HgSO4 in Pmn21, (100) surface, 6.6 Å film; DFT-r2SCAN; ionisation energy 7.8 eV
GeSiO4 in Cmmm; DFT-PBE (remark: doubtful: it includes the strain energy of another functional's geometry); formation enthalpy -2.0 eV per atom
HZO in Pc, (010)-oriented surface, film thickness 10.5 Å; rev-vdW-DF2; theoretical E_gap 4.0 eV
NaLiTa2O6 in R3, W-for-Ta substitution (site 2 of 2), 1 in every 8 substituted; DFT-PBEsol (remark: doubtful); M_tot per cell 0.333 μB; largest on-site spin moment 0.088 μB
Hf3TiN2 in Cc, Bi-for-Ti substitution, 1 in every 6 substituted; DFT-PBE; substitution energy E_sub 3.8 eV
Pd2Pt4Ge3 in Amm2; PET-MAD-S 1.6 (machine-learned potential); Voigt–Reuss–Hill shear modulus 19.50 GPa; E_Hill 56.16 GPa
TiNbSi2 in Immm; PET-OMat-S (machine-learned potential); mean atomic volume 15 Å³ per atom
SiGe in R-3m, (0001)-oriented surface, H-terminated 19.2 Å slab; DFT (LDA) (remark: doubtful: it includes the strain energy of another functional's geometry); excess energy per unit surface area vs. the bulk and free H2 molecules 0.261 J m⁻²